Computed values

Crystal & Case & Method & Remark & Most stable charge state over the full E_F range of the a-Si₃N₄ bandgap [e] \\
\hline
an N dangling bond (backed by two Si) with S in place of the N near the interface of SiO2 on Si3N4 & 6.0 Å into the amorphous Si3N4 from interface 2 & TASK & one site in one model; shallow levels aren't counted & 0.00 \\